First-principles data

## BaYFe4O7 (I-4)
MACE-MPA-0 (machine-learned potential) results
volume: 14.5 Å³ per atom

## Sc4C2SbAs (P-6m2), (11-20) in-plane biaxial strain of +1%
vdW-DF3-opt2 results
density of states within about 0.2 eV of the Fermi level: 0.308 states/eV per atom
energy relative to the unstrained cell: 1.844 meV/atom
mean in-plane stress, positive in tension: 1.984 GPa

## Sc5AgS8 (F-43m), (111) in-plane biaxial strain of +1%
GGA-PBEsol results
calculated band gap: 1.26 eV

## CrWFe10 (Cm)
GGA-PBEsol results
volume: 10.5 Å³ per atom